- tetragonal ZrS2 (P42/nmc, No. 137): GGA-PBEsol lowest zone-centre optic mode frequency (negative when imaginary) -47.79 cm⁻¹
- trigonal MgCd2PAs (P3m1, No. 156), +2.4% [11-20] uniaxial strain: MACE-MPA-0 (machine-learned potential) lowest zone-centre optic mode frequency (negative when imaginary) 53.82 cm⁻¹
- CdZnSSe (Pmm2), -1.6% uniaxial strain along [001]: GGA-PBE lowest zone-centre optic mode frequency (negative when imaginary) 59.96 cm⁻¹
- rock-salt TiN (Fm-3m), +2.25% biaxial strain in the (001) plane: optB86b-vdW lowest zone-centre optic mode frequency (negative when imaginary) 456.9 cm⁻¹
- MgAl2HfO6 (I-42m): MACE-MPA-0 (machine-learned potential) lowest zone-centre optic mode frequency (negative when imaginary) -298.6 cm⁻¹
- rhombohedral ZnSnO3 (R32, No. 155): MACE-MPA-0 (machine-learned potential) lowest zone-centre optic mode frequency (negative when imaginary) 85.39 cm⁻¹
- gamma-TiAl, -2% [100] uniaxial strain: GGA-PBEsol lowest zone-centre optic mode frequency (negative when imaginary) 268.5 cm⁻¹
- tetragonal ordered Cd0.5Hg0.5Br2 (P-4m2, No. 115): PBE+D3 lowest zone-centre optic mode frequency (negative when imaginary) 10.76 cm⁻¹
- orthorhombic ThAl (Cmcm, No. 63): GGA-PBEsol lowest zone-centre optic mode frequency (negative when imaginary) 79.97 cm⁻¹
- tetragonal ordered Cd0.5Hg0.5Se (P-4m2, No. 115), (001) plane strained biaxially by -1%: SevenNet-l3i5+D3(BJ) (machine-learned potential) lowest zone-centre optic mode frequency (negative when imaginary) 21.89 cm⁻¹
- orthorhombic Al3PAs2 (Imm2, No. 44), +2% [100] uniaxial strain: GGA-PBE lowest zone-centre optic mode frequency (negative when imaginary) 98.12 cm⁻¹, ε∞ (isotropic average) 9.123
- trigonal SnPtS4 (P3m1, No. 156), (0001) plane strained biaxially by +0.8%: PBE+D3(BJ) lowest zone-centre optic mode frequency (negative when imaginary) 29.77 cm⁻¹, ε∞ (isotropic average) 11.14, isotropically averaged refractive index n(λ → ∞) 3.338
- hexagonal ordered Sn0.5Ge0.5 (P63mc, No. 186), -0.8% [11-20] uniaxial strain: PET-OMat-S (machine-learned potential) lowest zone-centre optic mode frequency (negative when imaginary) 31.72 cm⁻¹
- trigonal TiSi2C2Sn (P3m1, No. 156): MACE-MPA-0 (machine-learned potential) lowest zone-centre optic mode frequency (negative when imaginary) -82.04 cm⁻¹
- rhombohedral Ag3Cu2AuSn2 (R3m, No. 160): MACE-MPA-0 (machine-learned potential) lowest zone-centre optic mode frequency (negative when imaginary) 18.00 cm⁻¹
- rhombohedral InB4Sb5 (R3m, No. 160): PET-OMAD-S (machine-learned potential) lowest zone-centre optic mode frequency (negative when imaginary) 30.15 cm⁻¹
- rhombohedral ordered AlAs0.5Sb0.5 (R3m, No. 160): GGA-PBE lowest zone-centre optic mode frequency (negative when imaginary) 59.97 cm⁻¹
- monoclinic AgInCuSn (Pm, No. 6): PET-OMAD-S (machine-learned potential) lowest zone-centre optic mode frequency (negative when imaginary) 43.74 cm⁻¹
- tetragonal NbP (I41md, No. 109), (001) plane strained biaxially by -3%: optB88-vdW lowest zone-centre optic mode frequency (negative when imaginary) 177.4 cm⁻¹
- orthorhombic Fe3PdPt3Ni5 (Pmmm, No. 47): EAM (force field) (remark: doubtful: it relaxed to a cell whose proportions differ from the given one's by over 8%) lowest zone-centre optic mode frequency (negative when imaginary) 80.77 cm⁻¹
- HfZrO4 (P-4m2), +1.5% biaxial strain in the (001) plane: r²SCAN lowest zone-centre optic mode frequency (negative when imaginary) 22.13 cm⁻¹
- rhombohedral Zr3V2CN4 (R-3m, No. 166): PET-OMat-S (machine-learned potential) lowest zone-centre optic mode frequency (negative when imaginary) 99.10 cm⁻¹
- rhombohedral InGaCdO4 (R3m, No. 160): GGA-PBE lowest zone-centre optic mode frequency (negative when imaginary) 65.10 cm⁻¹
- tetragonal BaSrAl7Ge (P4mm, No. 99): PET-OMat-S (machine-learned potential) lowest zone-centre optic mode frequency (negative when imaginary) 41.97 cm⁻¹